Hf₂ReAl [Fm3̄m]; r²SCAN; shear modulus 78 GPa; Young's modulus 203 GPa
monoclinic neodymium dititanate [P2₁]; r2SCAN+U; bulk modulus 163 GPa